Al2SiSe (space group I-42d) by r²SCANh -> formation enthalpy -0.39 eV/atom
RuAu8Cs8I15Br8 (space group P1) by r²SCAN+rVV10 -> formation enthalpy -0.81 eV/atom
GdFe3(BO3)4 (gadolinium ferroborate) (space group P3121) by r²SCAN+U -> formation enthalpy -2.49 eV/atom
Au8Ag7NaF32 (space group I422) by PBE0 -> formation enthalpy -1.27 eV/atom
Hf3Mg (space group Pm-3m) by r²SCAN -> formation enthalpy 0.10 eV/atom
Ni4ZrP2 (space group P42/mnm) by r²SCAN -> formation enthalpy -0.85 eV/atom
BiNbO4 (bismuth orthoniobate) (space group Pbcn) by r²SCAN+rVV10 -> formation enthalpy -2.33 eV/atom
Mn7Si3O14 (space group P21) by r²SCAN -> formation enthalpy -2.34 eV/atom
WNb12Bi3O36 (space group P1) by r²SCAN -> formation enthalpy -2.58 eV/atom
MoN2 (molybdenum dinitride) (space group Fd-3m) by r²SCAN -> formation enthalpy -0.11 eV/atom
NbBi8Y7Sr16O48 (space group P1) by r²SCANh -> formation enthalpy -2.64 eV/atom
Zn2Cu9La (space group I41/amd) by r²SCAN -> formation enthalpy -0.12 eV/atom
InLaO (space group P4/nmm) by r²SCAN -> formation enthalpy -2.24 eV/atom
D022 NbPd3 (space group I4/mmm) by r²SCAN -> formation enthalpy -0.44 eV/atom
La2O2(O2) (space group C2/m) by HSE06 -> formation enthalpy -2.99 eV/atom
LaKO2 (space group R-3m) by HSE06 -> formation enthalpy -2.69 eV/atom
Sc6Y2O (space group I4/mmm) by r²SCAN -> formation enthalpy -0.60 eV/atom
Cd4TeS3 (space group P-43m) by r²SCAN+rVV10 -> formation enthalpy -0.69 eV/atom
Pd5La3Si (space group Imma) by r²SCAN+rVV10 -> formation enthalpy -0.91 eV/atom
Bi3TeS2 (space group P-3m1) by r²SCAN+D4 -> formation enthalpy -0.30 eV/atom
CoCs2O3 (space group Cmcm) by r²SCAN+U -> formation enthalpy -1.38 eV/atom
SnZnNa2S4 (space group Pmn21) by HSE06 -> formation enthalpy -0.92 eV/atom
Sr3Al2O6 (tristrontium aluminate) (space group P21/c) by r²SCAN+rVV10 -> formation enthalpy -3.21 eV/atom; vs experimental value: Sr3Al2O6 (Pa-3): formation enthalpy -844.79 kcal/mol (298 K)
PdTa (space group P4/nmm) by r²SCAN -> formation enthalpy -0.38 eV/atom